DFT results

compound, space group, case, functional, remark, result
MgZn₅O₆, C2, -, HSE06 hybrid DFT, -, E_f -1.73 eV/atom
BeS, Cc, (010) facet, r2SCAN meta-GGA, "on (010), next to Be and S", r2SCAN dissociative adsorption energy of H₂ (adjacent fragments) -0.14 eV
ZnHfO3, R-3c, compare: mixture, DFT-LDA, -, LDA equilibrium volume 11.41 Å3/atom; formation energy in the local density approximation -2.888 eV/atom
Ho2ScHfRe4Os4, P3m1, (10-10) surface, r2SCAN meta-GGA, -, γ_surf 2.51 J m⁻²
As₂S₉, R32, -, r²SCAN+rVV10, -, total magnetic moment per atom 0.00 μ_B/atom
Zr2Re3Os, R-3, (01-12) surface, r2SCAN meta-GGA, -, γ_surf 2.93 J m⁻²
MgTiOsIr, F-43m, (111) facet, r2SCAN meta-GGA, -, γ_surf 2.49 J m⁻²
TlBi6NiGe4Te18, P-3m1, no spin, r²SCAN+rVV10, -, mass density 6.42 g/cc; cohesive energy of the solid 2.94 eV/atom; DOS(EF) 0.297 per eV per atom